A neutral platinum vacancy (next to 6 Au and 6 Pt) in Pt₃Au₂ [P-3m1, No. 164] (35-atom cell) was studied in OFR2, where its DOS within ~0.4 eV of EF equals 0.981 states/eV per atom.
The (11-20) surface of Cr2SbTe6 [P-31m] (14.0 Å film) was studied in GGA-PBEsol (remark: not the ground state), where its DOS within ~0.2 eV of EF equals 0.460 states/eV per atom, its near-EF spin polarization equals 40.94 % and its maximum atom-resolved spin moment equals 2.693 μ_B.
Within r2SCAN meta-GGA, OsAl [Pm-3m, No. 221] is found to have a cell volume per atom of 13.5 Å^3/atom.
Neutral magnesium on the gold site in Mg₂AuGaSe₄ [I-42m, No. 121] (32-atom cell, from the pure elements) was studied in SevenNet-0 (machine-learned potential), where its defect formation energy equals -2.18 eV.
The (10-11) surface of PdPt2Sb2 [R-3m] (10.3 Å film) was studied in r2SCAN+SOC (remark: doubtful), where its DOS within ~0.2 eV of EF equals 0.391 states/eV per atom.
A neutral phosphorus vacancy in Sr₄SnP [P4/mmm, No. 123] (24-atom cell, from the pure elements) was studied in HSE06 hybrid DFT (remark: doubtful: it includes the strain energy of another functional's geometry), where its defect formation energy equals 3.83 eV.
Within HSE06 hybrid DFT, La2ScTiO6 [P21/c] is found to have a cell volume per atom of 12.9 Å^3/atom.
Within MEAM (force field), the (0001) surface plane of Fe₃Ni [R-3m, No. 166] (4.8 Å film) is found to have a γ_surf of 2.40 J/m2.
Within DFT-LDA, a neutral N vacancy in Sc4SnN2S [P-6m2] (32-atom cell) is found to have a DOS within ~0.4 eV of EF of 0.422 states/eV per atom.
Ba2Co5Ge4 [C2/m] was studied in PBEsol+DMFT, where its largest persistent d-electron local moment in the paramagnet equals 0.656 μ_B, its largest instantaneous d-shell moment m_inst equals 1.521 μ_B and its quasiparticle mass renormalization equals 1.635.
A platinum-on-silicon substitution in stannite-type Cu₂HgSiTe₄ (1 in 5) was studied in TM (remark: doubtful: it includes the strain energy of another functional's geometry), where its substitution energy equals 0.70 eV.
Within PET-OMAD-S (machine-learned potential), the (11-20) surface plane of MgCdZnSe₃ [P3m1, No. 156] (10.4 Å film) is found to have a γ_surf of 0.37 J/m2.
Neutral tungsten on the titanium site (6-fold site) in Ti₂W₂C₃ [R3m, No. 160] (28-atom cell, from the pure elements) was studied in PET-OMat-S (machine-learned potential), where its defect formation energy equals 1.47 eV.
Within SG4, the (11-20) surface plane of SrLaCu₂Sb₂ [P-3m1, No. 164] (4.4 Å film) is found to have an electron work function of 3.07 eV.
Within EAM (force field), FePt₂Ni [I-4m2, No. 119] is found to have a Hill shear modulus of 53.08 GPa, a polycrystalline Young's modulus (Hill) of 147.2 GPa, a c11 of 262.7 GPa, a c12 of 196.6 GPa, a c13 of 199.5 GPa and a c33 of 237.2 GPa.
Within r2SCAN meta-GGA, a neutral titanium vacancy in TiTa₂W₅ [I4/mmm, No. 139] (32-atom cell) is found to have an avg. 1NN radial relaxation around the defect (+ outward, − inward) of -0.078 Å and a largest displacement of a host atom of 0.078 Å.
The (100) surface plane of CaMnRuSi₂ [I-4m2, No. 119] (7.9 Å film) was studied in r2SCAN meta-GGA, where its electron work function equals 3.94 eV.
An arsenic-on-tellurium substitution (next to 3 Hf) in a sheet of Hf₃SnSe₆Te₂ (1 in 6) was studied in r2SCAN meta-GGA (remark: doubtful), where its electron work function equals 5.80 eV.
HfZr₂Fe₂Co₇ [C2, No. 5] was studied in r2SCAN meta-GGA, where its ρ_calc equals 9.098 g/cm³, its mean nearest-neighbor separation equals 2.480 Å, its cell length a equals 8.526 Å, its unit-cell parameter b equals 4.736 Å, its c equals 8.525 Å and its interaxial angle β in the conventional cell equals 110.2 deg.
RbLi₂AcBiSb [C2/m, No. 12] was studied in r2SCAN+D3(BJ), where its E_form equals -0.92 eV per atom.
Within DFT-LDA, the (001) surface plane of AuInTe₂ [I-42m, No. 121] (13.8 Å film) is found to have a valence band maximum below the vacuum level of 5.83 eV.
Within r2SCAN meta-GGA, the (001) surface plane of Cu₃ZnAl₂ [Imma, No. 74] (6.3 Å film) is found to have an electron work function of 4.75 eV.
Within PET-OMAD-S (machine-learned potential), the (100) surface plane of Zn₂NBr [Pna2₁, No. 33] (12.4 Å film) is found to have a γ_surf of 0.64 J/m2.
Within r2SCAN meta-GGA, a neutral Hf vacancy (next to 7 Hf, 4 Ni and 4 Ta) in Hf3TaNi2 [Fmm2] (36-atom cell) is found to have an avg. 1NN radial relaxation around the defect (+ outward, − inward) of -0.116 Å and a largest displacement of a host atom of 1.411 Å.
The (11-20) surface plane of In₂GaNSb₂ [P3m1, No. 156] (8.2 Å film) was studied in GGA-PBEsol, where its γ_surf equals 0.22 J/m2.
Ag2SiSe3 [P21/c] was studied in N12, where its reciprocal of the direction-averaged inverse hole effective mass equals 1.159 m_e.
A neutral gold vacancy (11-fold site) in MgAu₅Al [P4/mmm, No. 123] (28-atom cell, from the pure elements) was studied in rev-vdW-DF2 (remark: doubtful: it includes the strain energy of another functional's geometry), where its defect formation energy equals 0.87 eV.
ordered Cd₀.₇₅Zn₀.₂₅S₀.₇₅Se₀.₂₅ [Pmm2, No. 25] was studied in vdW-DF3-opt1, where its theoretical band gap equals 0.77 eV.
Neutral nickel on the manganese site in MnNi₂Zn [P4/mmm, No. 123] (32-atom cell) was studied in GGA-PBEsol (remark: doubtful: it relaxed to a cell whose proportions differ from the given one's by over 8%), where its DOS within ~0.4 eV of EF equals 0.573 states/eV per atom, its near-EF spin polarization equals -9.49 %, its total magnetic moment per cell equals 32.86 μ_B and its maximum atom-resolved spin moment equals 3.475 μ_B.
The (10-10) surface plane of ZnRhF₆ [R-3, No. 148] (5.8 Å film) was studied in r2SCAN meta-GGA, where its maximum atom-resolved spin moment equals 0.581 μ_B.
Within rev-vdW-DF2, Se substituting for O in MgSc2ZrO [P2/m] (1 in 6) is found to have a DOS within ~0.4 eV of EF of 0.676 states/eV per atom.
Within mTASK, the (010) surface plane of Ag₂SiTe₃ [Cmc2₁, No. 36] (3.8 Å film) is found to have a valence band maximum below the vacuum level of 5.07 eV.